{"formula": "hexagonal aluminium nitride", "sg": "P63mc, #186", "case": "cleavage fracture on a (10-10) plane decorated with Ge_Al substitutional defects, wurtzite, 1.62 Ge atoms/nm² (1 per 4 primitive surface cells), charge-neutral supercell, cleaved across an interlayer spacing of 1.79 Å, both faces terminated by Al and N", "xc": "r2SCAN", "remark": "not checked against measurements; may depend on the slab's thickness", "change in the relaxed work of separation per Ge atom (its segregation energy from the crystal to the new surface, negative if it embrittles) [eV]": -2.93, "relative change in the relaxed work of separation (from the pure crystal's) [%]": -15.7, "relaxed work of separation (both faces together) [J/m²]": 4.08}